Simulation summary

Al2Ca (space group I4/mmm), with the lattice vectors of CaMg2 by PBEsol -> mean distance to the closest neighbouring atom 3.118 angstrom, avg. NN distance at the Al site (13 neighbors) 3.406 angstrom
AlIn5P6 (space group Cm), with the lattice vectors of AlGa5P6 by PBE -> mean distance to the closest neighbouring atom 2.338 angstrom, avg. NN distance at the In site (4 neighbors) 2.414 angstrom
CePd2Si2 (space group I4/mmm), -2.4% biaxial strain in the (001) plane, other dimensions held by PBEsol -> mean distance to the closest neighbouring atom 2.502 angstrom, minimum first-shell coordination distance d_min of Si 2.291 angstrom, first-shell Si bond distance (max.) 2.428 angstrom
Br6CaMg2, two-dimensional (2D) nanosheet by PBEsol -> mean distance to the closest neighbouring atom 2.690 angstrom, thickness between the outermost atoms 3.146 angstrom, a 3.925 angstrom, length of lattice vector b 20.55 angstrom, avg. NN distance at the Br site (3 neighbors) 2.740 angstrom
TiS2, sheet, on the lattice of TiSe2 by r2SCAN -> mean distance to the closest neighbouring atom 2.456 angstrom, thickness between the outermost atoms 2.694 angstrom, avg. NN distance at the S site (3 neighbors) 2.456 angstrom
Al2As3Ga4P3 (space group Cm), uniaxial [010] strain of +3%, laterally clamped by PBE -> mean distance to the closest neighbouring atom 2.430 angstrom, minimum first-shell coordination distance d_min of Ga 2.404 angstrom, first-shell Ga bond distance (max.) 2.507 angstrom
InAgOTe (space group P3m1), on the lattice of YAgOTe by PBEsol -> mean distance to the closest neighbouring atom 2.369 angstrom, avg. NN distance at the In site (3 neighbors) 2.315 angstrom
C3LiSn (space group P4mm), with the lattice vectors of LiSnO3 by PBEsol -> mean distance to the closest neighbouring atom 2.099 angstrom, mean distance between the C site and its first-shell neighbors 2.131 angstrom
InLa2 (space group P6_3/mmc), +3% biaxial strain parallel to (0001), zero out-of-plane strain by r2SCAN -> mean distance to the closest neighbouring atom 3.429 angstrom, minimum first-shell coordination distance d_min of In 3.352 angstrom, first-shell In bond distance (max.) 3.801 angstrom
BaN2Si (space group Cmce), uniaxial [010] strain of +2%, laterally clamped by PBE -> mean distance to the closest neighbouring atom 2.023 angstrom, minimum first-shell coordination distance d_min of N 1.735 angstrom, first-shell N bond distance (max.) 1.799 angstrom
TaWSe4 (space group P-3m1), +1.6% uniaxial strain along [1-100], other dimensions held by PBE+D3(BJ) -> mean distance to the closest neighbouring atom 2.567 angstrom, minimum first-shell coordination distance d_min of W 2.551 angstrom, first-shell W bond distance (max.) 2.563 angstrom
AlAs2Ga2P (space group C2), +2.25% biaxial strain parallel to (001), zero out-of-plane strain by PBEsol -> mean distance to the closest neighbouring atom 2.432 angstrom, minimum first-shell coordination distance d_min of As 2.478 angstrom, first-shell As bond distance (max.) 2.490 angstrom
S4Se4TaW3 (space group P3m1), shear strain of +1.2% between the [1-100] and [11-20] directions by PBE+D3(BJ) -> mean distance to the closest neighbouring atom 2.471 angstrom, minimum first-shell coordination distance d_min of Ta 2.450 angstrom, first-shell Ta bond distance (max.) 2.461 angstrom
GeSi (space group P6_3/mmc), with the lattice vectors of SiSn by PBEsol -> mean distance to the closest neighbouring atom 2.808 angstrom, avg. NN distance at the Ge site (6 neighbors) 2.808 angstrom
NbO4Y (space group I4_1/a), with the lattice vectors of LaNbO4 by PBE -> mean distance to the closest neighbouring atom 1.993 angstrom, avg. NN distance at the Y site (8 neighbors) 2.500 angstrom
cubic O3PbTi (space group Pm-3m), Pmmm initial structure by PBEsol -> mean distance to the closest neighbouring atom 2.123 angstrom, a 3.921 angstrom, shortest interatomic distance involving Pb 2.773 angstrom; vs experiment: a = 3.97 Å (cubic)
NiSbSc (space group F-43m), with the lattice vectors of ScPtSb by PBE -> mean distance to the closest neighbouring atom 2.768 angstrom, avg. NN distance at the Ni site (8 neighbors) 2.768 angstrom
C2TiV (space group R-3m), shear strain of +1.12% between the [1-100] and [0001] directions by PBE -> mean distance to the closest neighbouring atom 2.097 angstrom, minimum first-shell coordination distance d_min of Ti 2.135 angstrom, first-shell Ti bond distance (max.) 2.152 angstrom
GaO6Pb2Sb (space group P4/mmm), uniaxial [110] strain of +2.25%, laterally clamped by PBEsol -> mean distance to the closest neighbouring atom 2.123 angstrom, minimum first-shell coordination distance d_min of Ga 2.000 angstrom, first-shell Ga bond distance (max.) 2.035 angstrom
MoN2W (space group P-3m1), uniaxial [0001] strain of +1%, laterally clamped by PBEsol -> mean distance to the closest neighbouring atom 2.176 angstrom, minimum first-shell coordination distance d_min of W 2.173 angstrom, first-shell W bond distance (max.) 2.173 angstrom
BaO12Sb4Sr (space group P2/m), -2.25% biaxial strain parallel to (001), zero out-of-plane strain by PBE -> mean distance to the closest neighbouring atom 2.068 angstrom, minimum first-shell coordination distance d_min of Ba 2.640 angstrom, first-shell Ba bond distance (max.) 2.645 angstrom
Bi4Sb2Te9 (space group C2/m), +4.5% biaxial strain parallel to (001), zero out-of-plane strain by PBE+D3(BJ) -> mean distance to the closest neighbouring atom 3.117 angstrom, minimum first-shell coordination distance d_min of Bi 3.114 angstrom, first-shell Bi bond distance (max.) 3.301 angstrom
SSe3Sn2 (space group P3m1), -2.25% biaxial strain parallel to (0001), zero out-of-plane strain by PBE+D3(BJ) -> mean distance to the closest neighbouring atom 2.661 angstrom, minimum first-shell coordination distance d_min of S 2.599 angstrom, first-shell S bond distance (max.) 2.599 angstrom
N7V2W5 (space group Amm2), shear strain of +4.5% between the [010] and [001] directions by PBE -> mean distance to the closest neighbouring atom 2.142 angstrom, minimum first-shell coordination distance d_min of V 2.127 angstrom, first-shell V bond distance (max.) 2.175 angstrom